With r2SCAN meta-GGA, we obtain for an O atom (neighbours In at 2.08 Å (which has 5 O), Zn at 2.10 Å (5 O), In at 2.13 Å (5 O); 2.58 Å from the defect) at an O vacancy (charge +1; the missing O was bonded to 2 In, 1 Ga and 1 Zn; nearest metals Zn at 1.8 Å, In at 2.0 Å, Ga at 2.1 Å, In at 3.1 Å and Ga at 3.6 Å) in amorphous phase of InGaZnO4 (3 K/ps quench) (remark: not checked against measurements; a learned potential made the glass; it may ionize in a larger cell; this form is never the stable one in HSE06) a ¹⁷O a_iso of -33.7 MHz, a smallest-magnitude ¹⁷O A-tensor principal component of -22.8 MHz, a principal ¹⁷O hyperfine coupling constant of intermediate magnitude of -23.1 MHz and a ¹⁷O hyperfine principal value (largest in magnitude) of -55.1 MHz.